Computed values

r2SCAN+SOC predicts that neutral La_Pd (9-fold site) in LaPdTl (P31m, trigonal) (simulation box of 27 atoms) has an electronic DOS in a window of about ±0.4 eV centered on the Fermi energy of 0.646 states/eV per atom. DFT (PBEsol) predicts that Ta_Mo in β-molybdenum digermanide (1 out of 9) has an electronic DOS in a window of about ±0.4 eV centered on the Fermi energy of 0.289 states/eV per atom.